Simulation summary

Task: estimate the ωB97M-V//ωB97X-D3(BJ) result for gaseous BH2(vinyl) (name: vinylborane) (remark: not checked against measurements).
Answer: ionisation energy (vertical) 10.83 eV, AIE 9.84 eV, EA_vert 0.09 eV, adiabatic electron affinity EA_ad 0.31 eV and anion VDE 0.36 eV

Task: estimate the harmonic transition-state theory on RPBE//rev-vdW-DF2 result for the reaction Al(CH3)(Cp)* → Al(CH3)* + (Cp)* on Al/Rh-terminated RhAl(110).
Answer: log10 of the forward rate constant in s⁻¹ at 200 °C 11.4, log10 of the forward rate constant in s⁻¹ at 300 °C 11.7, log10 of the forward rate constant in s⁻¹ at 400 °C 12.0 and log10 of the reverse reaction rate per site in s⁻¹ at unit coverages and 300 °C 8.6